trigonal CdCuF6Fe [P-31c] by PBE+U => E_f -2.25 eV per atom
trigonal Al2GaP3 [P3m1] by SevenNet-l3i5 (machine-learned potential) => E_f -0.57 eV per atom
Rb2MnSnO3 [Pnma] by PBE+U => E_f -1.68 eV per atom
trigonal NbS2Se2W [P3m1] by DFT (LDA) => E_f -0.94 eV per atom
tetragonal Cd2Hg2O3Te [P4/mmm] by MACE-MPA-0 (machine-learned potential) => E_f -0.41 eV per atom
orthorhombic Ag12SbSn3 [Pmm2] by DFT (PBEsol) => E_f -0.03 eV per atom
Mo3Zr2N5 [R-3m] by PET-OMat-S (machine-learned potential) => E_f -0.81 eV per atom
cubic Ag3Sb [Pm-3m] by SevenNet-l3i5 (machine-learned potential) => E_f 0.03 eV per atom [lab value: Ag3Sb (phase not stated): formation enthalpy -23 kJ/mol, or -0.0596 eV/atom (298 K)]
rhombohedral MgO4Zn3 [R3m] by SevenNet-0 (machine-learned potential) => E_f -1.76 eV per atom
rhombohedral PbSeTeZn [R3m] by DFT (LDA) (remark: doubtful: it includes the strain energy of another functional's geometry) => E_f -0.31 eV per atom
cubic fluorite O2Sn by DFT (PBEsol) => E_f -1.53 eV per atom [lab value: O2Sn (tetragonal, P42/mnm): formation enthalpy -580.7 kJ/mol, or -2.006 eV/atom (298 K)]
tetragonal GePtSe2 [P4mm] by r2SCAN+rVV10 (remark: doubtful: it includes the strain energy of another functional's geometry) => E_f 0.01 eV per atom
monoclinic HfO4V [Cm] by PW91 (remark: doubtful: it includes the strain energy of another functional's geometry) => E_f -2.85 eV per atom
InBAsP [R3m] by DFT (r2SCAN) => E_f 0.21 eV per atom
orthorhombic Ag5NiSn2 [Pmm2] by RPBE => E_f 0.06 eV per atom
Al2B3As5 [R3m] by MACE-MPA-0 (machine-learned potential) => E_f 0.06 eV per atom